DFT results

monoclinic Ta3NbO10 [Pm, No. 6]
functional: DFT-r2SCAN
mean Ta–neighbor distance (5 nearest neighbors): 1.927 Å
mean Nb–neighbor distance (5 nearest neighbors): 1.926 Å